We ran PBEsol on HSE06 geometries on a Si dangling bond (backed by three Si, a centre of the Pb family) with added F (charge 0; 0.1 Å into the Si0.75Ge0.25 from the interface; nearest its centre are F at 0.8 Å, Si at 0.8 Å and Si at 2.6 Å) in a stack of SiO2 on the (110) surface of Si0.75Ge0.25 constrained in plane to the silicon lattice (remark: atoms' shifts narrowly missed their lab check; one small model of the interface) and found that its change in O 1s binding energy on introducing the defect (initial-state model, single atom, lower in value of 2 kinds of site 3.3 Å from the defect centre) is -0.11 eV, its defect-induced O 1s BE shift without final-state effects (one atom 3.3 Å from the defect center, higher signed value of the 2 site types there) is 0.00 eV, its change in O 1s binding energy on introducing the defect (initial-state model, single atom, lower in value of 2 kinds of site 3.5 Å from the defect centre) is -0.09 eV, its defect-induced O 1s BE shift without final-state effects (one atom 3.5 Å from the defect center, higher signed value of the 2 site types there) is 0.01 eV, its initial-state ΔBE(Si 2p) due to the defect (avg. of 3 atoms, 3.7 Å from defect center) is -0.04 eV and its initial-state contribution to the defect-induced O 1s binding-energy shift of an atom 4.0 Å from the defect's center is -0.01 eV.
We ran G0W0@ωB97X-D3(BJ)//ωB97X-D3(BJ) on gaseous AlCl3(AsH3) (name: (arsine)trichloroaluminium) and found that its E_B of occupied level 1 (numbered from the HOMO, degenerate levels grouped) is 11.2 eV.
We ran RPBE ΔSCF on r2SCAN+rVV10 geometries on a C atom (in C8H13Pt; bonded to 3 H and Pt; one of 2 alike) of the adsorbed product of the step Pt(MeCp)Me3 → Pt(MeCp)Me2* + Me* on clean (111) surface of aluminum (coverage 0.91 per nm²) (remark: its lab check passed, but had no case like this; the product may have lower forms) and found that its C 1s binding energy (referenced to the Fermi level, calibrated to one measured line) is 283.88 eV.
When the aqueous-phase reaction Al(OH)2(H2O)-NHAl(OH)2(H2O) + H2C2O4 breaking the Al-N bond (cluster model of AlN) (3 further explicit waters, etchant at 1 mol/L, a path on which the metal first binds the new group) is calculated with PBE0-D3(BJ)/SMD//B3LYP-D4 (remark: this method missed its lab check; no saddle was found, so a constrained structure stands in for it; includes the metal's uptake of water; the metal may hold too few waters; forms with a further bridge, which can be much lower, were left out), the ΔG‡(TS2) with respect to the separated reactants for Al–O bond formation at 25 °C is -27.2 kJ/mol.
We ran r²SCAN on Mo substitution for Si at the (011) TB in MnP-type NiSi (substituting for Si 0.9 Å from the boundary plane, one solute atom per 0.66 nm²) (remark: not checked against measurements) and found that its E_seg relative to a substitutional site in bulk NiSi (negative if bound) is -0.02 eV.
When Pd diffusion along the Σ7 (21-30)[0001] symmetric tilt grain boundary in hcp Ru is calculated with RPBE (remark: the same calculation in r2SCAN missed its lab check), the energy of substitutional Pd relative to the lowest-energy Pd configuration there is 0.00 eV, the relative energy of the substitutional Pd–vacancy pair on Ru sites, referenced to the most stable Pd state there is 1.08 eV and the Pd interstitial(cy) energy relative to the Pd ground-state configuration there is 1.24 eV.
When Li on Ga's site in α-Ga2O3 (R-3c) (with the pure elements as reservoirs) is calculated with rev-vdW-DF2 with HSE06 band edges (remark: not checked against measurements), the defect formation energy at mid-gap is 2.27 eV and the preferred defect charge q with the electron chemical potential at mid-gap is -2 e.
When an ordered monolayer of the silanetriol C18H40O3Si (O-H* + R-Si(OH)3 → O-Si(OH)2R* + H2O, R = octadecyl) on hydroxylated monoclinic ZrO2(-111) surface carrying 4.5 bridging OH per nm² (4.51 molecules per nm², 2 per cell) is calculated with BEEF-vdW on rev-vdW-DF2 geometries (remark: not checked against measurements; the silanes aren't cross-linked; includes a rearrangement of the surface), the grafting energy per molecule from the vapour onto the ungrafted surface (favourable when negative) is -1.42 eV.